DFT results

Compound; Case; Functional; Remark; V magnetic moment (Hirshfeld) [μ_B]; net spin moment [μ_B]
one V atom on a free-standing octahedral (1T) ZrS2 monolayer missing one S atom from its upper face; where it lands from above; r²SCAN+rVV10; the spin state depends on the k-mesh; 2.73; 1
one V atom on free-standing monolayer 1T-HfS2 with two S vacancies, one in each face and as close as they can be; where it lands; r²SCAN+rVV10; the spin state depends on the k-mesh; 3.17; 3
single V atom on free-standing ML 1T-HfSe2 with a top-bottom Se vacancy pair at the shortest possible separation; where it lands; r²SCAN+rVV10; the spin state depends on the k-mesh; 3.03; 1